First-principles data

## e + Al(CF3) → Al+ + CF3- + e (ion-pair production, gas phase)
ωB97M-V//ωB97X-D3(BJ) results
remark: not checked against measurements
thermochemical threshold at 0 K: 7.03 eV

## gas-phase ion-pair process e⁻ + Si(SiCl3)Cl2 → SiCl2⁺ + SiCl3⁻ + e⁻
ωB97M-V//ωB97X-D3(BJ) results
remark: not checked against measurements
thermochemical threshold at 0 K: 8.01 eV

## gas-phase ion-pair formation e⁻ + MoCl2(NCMe)2 → MoCl2(NCMe)⁻ + MeCN⁺ + e⁻, NCMe: acetonitrile
r2SCAN-D4//ωB97X-D3(BJ) results
remark: not checked against measurements; a ground state's spin is unsure
thermochemical threshold at 0 K: 10.60 eV

## MoOF3⁺ + F + 2e⁻ channel in electron ionization of gaseous MoOF4
CCSD(T)//ωB97X-D3(BJ) results
remark: not checked against measurements; some of this molecule's thresholds have a large triples correction
thermochemical threshold at 0 K: 13.48 eV

## gas-phase dissociative ionization e⁻ + SnCp(OH) → Sn(OH)⁺ + Cp + 2 e⁻
PBE0-D3(BJ)//ωB97X-D3(BJ) results
remark: not checked against measurements
thermochemical threshold at 0 K: 9.41 eV

## gas-phase dissociative ionization e⁻ + SiPh(OMe)2 → SiPh(OMe)⁺ + OCH3 + 2 e⁻
r2SCAN-D4//ωB97X-D3(BJ) results
remark: not checked against measurements
thermochemical threshold at 0 K: 10.70 eV

## electron-impact cracking of Nb(NH2)3 gas to Nb(NH2)2⁺ + NH2 + 2e⁻
CCSD(T)//ωB97X-D3(BJ) results
remark: not checked against measurements
thermochemical threshold at 0 K: 10.30 eV

## dissociative electron attachment to gas-phase C2H3Cl producing CHCl⁻ and CH2, parent molecule: chloroethylene
r2SCAN-D4//ωB97X-D3(BJ) results
remark: not checked against measurements
thermochemical threshold at 0 K: 5.42 eV

## gas-phase dissociative electron attachment e⁻ + TiF4(OMe2) → TiF3(OMe2) + F⁻
B2GP-PLYP-D3(BJ)//ωB97X-D3(BJ) results
remark: not checked against measurements
thermochemical threshold at 0 K: 2.06 eV

## PBr + F⁺ + 2e⁻ channel in the electron ionization of gas-phase PFBr
PBE0-D3(BJ)//ωB97X-D3(BJ) results
remark: not checked against measurements
thermochemical threshold at 0 K: 22.13 eV

## gas-phase dissociative electron attachment e⁻ + MoCpH(CO)2 → MoCp(CO)2⁻ + H
B2GP-PLYP-D3(BJ)//ωB97X-D3(BJ) results
remark: not checked against measurements; a ground state's spin is unsure
thermochemical threshold at 0 K: 0.80 eV

## gas-phase dissociative electron attachment e⁻ + SnMe(OMe) → Sn(OMe)⁻ + CH3
ωB97M-V//ωB97X-D3(BJ) results
remark: not checked against measurements
thermochemical threshold at 0 K: 1.60 eV

## gas-phase ion-pair process e⁻ + GeH3(SH) → GeH3⁺ + SH⁻ + e⁻
CCSD(T)//ωB97X-D3(BJ) results
remark: not checked against measurements
thermochemical threshold at 0 K: 9.01 eV

## the gas-phase dissociative electron attachment e⁻ + GeH3Ph → GeH3 + Ph⁻
CCSD(T)//ωB97X-D3(BJ) results
remark: not checked against measurements
thermochemical threshold at 0 K: 2.66 eV

## gas-phase dissociative electron attachment e⁻ + Ru(CO)3(PMe3) → Ru(CO)2(PMe3)⁻ + CO
PBE0-D3(BJ)//ωB97X-D3(BJ) results
remark: not checked against measurements
thermochemical threshold at 0 K: 0.97 eV

## gas-phase dissociative electron attachment e⁻ + Fe(CO)4(CNMe) → Fe(CO)4 + CNMe⁻ (as loosely held pieces), CNMe: methyl isocyanide
B2GP-PLYP-D3(BJ)//ωB97X-D3(BJ) results
remark: not checked against measurements; the double hybrid and the other functionals disagree; a ground state's spin is unsure; spin-contaminated
thermochemical threshold at 0 K: 3.76 eV

## the gas-phase dissociative electron attachment e⁻ + RhCp(C2H4)(CO) → RhCp(CO)⁻ + C2H4
B2GP-PLYP-D3(BJ)//ωB97X-D3(BJ) results
remark: not checked against measurements
thermochemical threshold at 0 K: 0.55 eV

## gas-phase ion-pair formation e⁻ + Ni(C2Me2)(CO)3 → Ni(CO)3⁻ + MeC≡CMe⁺ + e⁻, C2Me2: 2-butyne
PBE0-D3(BJ)//ωB97X-D3(BJ) results
remark: not checked against measurements; the double hybrid and the other functionals disagree
thermochemical threshold at 0 K: 8.49 eV

## dissociative attachment of a free electron to IrCl2Br2 (gas phase, products IrClBr2⁻ and Cl)
CCSD(T)//ωB97X-D3(BJ) results
remark: not checked against measurements; a ground state's spin is unsure
thermochemical threshold at 0 K: -1.27 eV

## gas-phase O⁺ formation via e⁻ + CdO → Cd + O⁺ + 2e⁻
PBE0-D3(BJ)//ωB97X-D3(BJ) results
remark: not checked against measurements; the neutral has a lower form
thermochemical threshold at 0 K: 14.67 eV

## gas-phase NH3⁺ formation via e⁻ + BF2(NH3) → BF2 + NH3⁺ + 2e⁻
B2GP-PLYP-D3(BJ)//ωB97X-D3(BJ) results
remark: not checked against measurements
thermochemical threshold at 0 K: 10.78 eV

## GeHI2 + H⁺ + 2e⁻ channel in the electron ionization of gas-phase GeH2I2
PBE0-D3(BJ)//ωB97X-D3(BJ) results
remark: not checked against measurements
thermochemical threshold at 0 K: 16.71 eV

## reaction ZrH2F(g) + e⁻ → ZrHF(g) + H⁻(g)
ωB97M-V//ωB97X-D3(BJ) results
remark: not checked against measurements
thermochemical threshold at 0 K: 2.42 eV

## gas-phase dissociative ionization e⁻ + Me2NNH2 → CH3NNH2⁺ + CH3 + 2 e⁻, parent molecule: 1,1-dimethylhydrazine
PBE0-D3(BJ)//ωB97X-D3(BJ) results
thermochemical threshold at 0 K: 9.64 eV